Calculated properties

CaCo2CO in Fmmm, external pressure of 2 GPa; GGA-PBE; longest distance from Ca to its first shell of neighbours 3.034 Å; change in volume -3.461 %
CaPbNb2O6 in Amm2, -1.5% strain applied along the [100] axis; GGA-PBEsol (remark: doubtful); longest distance from Ca to its first shell of neighbours 3.082 Å
Ca2SnSb in Amm2, +0.8% equibiaxial strain in (010); GGA-PBEsol; longest distance from Ca to its first shell of neighbours 3.227 Å; strain normal to the (010) plane -0.519 %
orthorhombic Ca2Si in Pnma, -2% uniaxial strain along [010]; GGA-PBEsol; longest distance from Ca to its first shell of neighbours 3.185 Å; mean transverse strain 0.743 %
BaCaAu2Si2 in Pmm2, -1.5% strain applied along the [001] axis; GGA-PBEsol; longest distance from Ca to its first shell of neighbours 3.381 Å; mean transverse strain 0.583 %
CaCoSi2O6 in C2/c, -2% strain applied along the [010] axis; GGA-PBEsol; longest distance from Ca to its first shell of neighbours 2.647 Å; mean transverse strain 0.536 %
K3Ca2SbO6 in Fddd, -1.2% strain applied along the [010] axis; GGA-PBEsol; longest distance from Ca to its first shell of neighbours 2.458 Å; mean transverse strain 0.312 %
CaCO3 in Pnma; GGA-PBE; longest distance from Ca to its first shell of neighbours 2.393 Å